formula & symmetry & case & theory & remark & CBM depth below vacuum [eV] \\
\hline
trigonal TlGaS$_{2}$ & #156 & 2D sheet, 1 layer & PBE+D3(BJ) & doubtful & 5.41 \\
InGa2AlSb4 & P3m1 & (11-20) surface, 8.8 Å film & PBEsol & - & 3.95 \\
GeSb2Te4 & R3m & sheet, 1 layer & vdW-DF-cx & doubtful & 4.78 \\
(11$\bar{2}$0) rhombohedral ordered Sn$_{0.25}$Si$_{0.25}$Ge$_{0.5}$ surface & #160 & 4.1 Å film, hydrogen-capped & PBE+D3(BJ) & - & 2.88 \\